Calculated properties

r2SCAN run on palladium monosilicide in Pnma, MnP prototype, b < a < c setting, [100] tensile loading, other stresses relaxed to zero finished: spacing of the Pd-Pd neighbours stretched most by the load at 12.5% strain in tension = 3.207 Å